* Sr2MgAlN3 (P-1): r²SCAN density 4.22 g/cm3, cohesive energy per atom 4.38 eV per atom
* Li1 Lu1 O6 Sc1 Ta1 (R3, No. 146): r²SCAN density 7.06 g/cm3, energy above the convex hull of competing phases 61 meV atom⁻¹, cohesive energy per atom 6.85 eV per atom
* Ge2 Ta1 V1 (Cmcm, No. 63): r²SCAN density 9.91 g/cm3, energy above the convex hull of competing phases 222 meV atom⁻¹, cohesive energy per atom 5.23 eV per atom, density of states at the Fermi level 0.42 per eV per atom
* ordered Tl$_{4}$Ba$_{0.5}$Ca$_{0.5}$Te$_{3}$ (I4/m, No. 87): r2SCAN+rVV10 density 8.01 g/cm3, energy above the convex hull of competing phases 1 meV atom⁻¹, cohesive energy per atom 3.15 eV per atom
* O1 Sr1 Ti1 (P4/nmm, No. 129): r²SCAN density 4.61 g/cm3, energy above the convex hull of competing phases 191 meV atom⁻¹, cohesive energy per atom 4.92 eV per atom, density of states at the Fermi level 0.35 per eV per atom
* Be1 Ga2 Ge1 N4 (Pc, No. 7): r²SCAN density 5.61 g/cm3, energy above the convex hull of competing phases 11 meV atom⁻¹, cohesive energy per atom 4.76 eV per atom
* Cd1 Cu1 In1 Mg1 Se4 (Pc, No. 7): r2SCAN+rVV10 density 5.10 g/cm3, energy above the convex hull of competing phases 21 meV atom⁻¹, cohesive energy per atom 3.39 eV per atom
* C1 Mg1 O5 Si1 (C2, No. 5): r2SCAN+rVV10 density 2.75 g/cm3, energy above the convex hull of competing phases 73 meV atom⁻¹, cohesive energy per atom 6.06 eV per atom
* Mo4 N3 (Imm2, No. 44): r2SCAN+rVV10 density 9.10 g/cm3, cohesive energy per atom 5.80 eV per atom, density of states at the Fermi level 0.626 per eV per atom
* Hf1 O6 Re1 Sr2 (Fm$\bar{3}$m, No. 225): r²SCAN density 7.95 g/cm3, energy above the convex hull of competing phases 53 meV atom⁻¹, cohesive energy per atom 6.41 eV per atom
* Ge1 Sc2 Y1 (I4/mcm, No. 140): r²SCAN density 4.46 g/cm3, energy above the convex hull of competing phases 265 meV atom⁻¹, cohesive energy per atom 4.39 eV per atom, density of states at the Fermi level 0.98 per eV per atom
* As1 Mg3 P2 Y1 (C2/m, No. 12): r2SCAN+rVV10 density 3.15 g/cm3, energy above the convex hull of competing phases 93 meV atom⁻¹, cohesive energy per atom 3.86 eV per atom